Calculated properties

alpha-Al2O3 in R-3c, Si on Al's site next to interstitial H, charge 0 by DFT (r2SCAN) (remark: such values missed their lab check, which had only other elements) → initial-state shift in Al 2p core-electron binding energy (ΔCEBE) from its perfect-crystal value, for a single atom 2.9 Å from the defect center 0.17 eV, initial-state shift in Al 2p core-electron binding energy (ΔCEBE) from its perfect-crystal value, for a single atom 3.0 Å from the defect center -0.42 eV, initial-state shift in Al 2p core-electron binding energy (ΔCEBE) from its perfect-crystal value, for a single atom 3.1 Å from the defect center 0.04 eV, initial-state Al 2p core-level binding-energy shift relative to the perfect crystal (single atom 3.2 Å from the defect center, lower value of the 2 inequivalent sites at that distance) -0.38 eV, initial-state Al 2p core-level binding energy shift relative to the pristine crystal for an atom 3.2 Å from the defect center (higher value of 2 inequivalent site types at that distance) 0.27 eV, initial-state shift in Al 2p core-electron binding energy (ΔCEBE) from its perfect-crystal value, for a single atom 3.3 Å from the defect center 0.03 eV